We ran PBEsol on HSE06 geometries on a zirconium–copper defect pair (Zr_Hf–Cu_i) in monoclinic hafnium(IV) oxide in P21/c (charge +2, spin 1/2, about C1 symmetry, nucleus: O with 1 Cu at 1.91 Å, 2 Hf at 2.15 to 2.18 Å and 1 Zr at 2.23 Å, 1.91 Å from the atom with the most spin) (remark: the sign means little, as η is near 1) and found that its quadrupole coupling eQVzz/h of ¹⁷O is -3.66 MHz.
When a surface Si atom (bonded to 3 O, and to O of the adsorbate; 1.5 Å below the adsorbate-free surface's top heavy atom) beside reacted NO (turned into CH3NO (with CH3 from the slab, on Si)) on amorphous SiO2 with a surface Si-CH3 density of 4.1 nm⁻² (coverage 0.69 per nm²) is calculated with HSE06 ΔSCF on r²SCAN+rVV10 geometries (remark: its lab check passed, but had no case like this; one small patch, and a learned potential made the glass; other products may be lower), the core-level Si 2p3/2 binding energy (from the vacuum level of the adsorbate-free surface, calibrated to one measured line) is 108.16 eV and the core-level Si 2p3/2 binding-energy shift (relative to the substrate's own line) is 0.06 eV.